First-principles data

Within PBEsol with spin–orbit coupling, hexagonal Rh3W [P63/mmc, hexagonal] is found to have a resistivity ρ at 300 K of 20.0 μΩ·cm.
Sc2SiTe [R-3m] was studied in r2SCAN, where its resistivity ρ at 300 K equals 22.0 μΩ·cm.
Within PBEsol, Co3CuN [Pm-3m] is found to have a resistivity ρ at 300 K of 47.0 μΩ·cm.
Within r2SCAN, rhombohedral Ni8MgLa3 [R3m, rhombohedral] is found to have a resistivity ρ at 300 K of 69.0 μΩ·cm.